Computed values

Crystal  Space group  Functional  Net moment [μB per atom]
Be2(NH3)B2N2F4  R3  r2SCAN+rVV10  0.00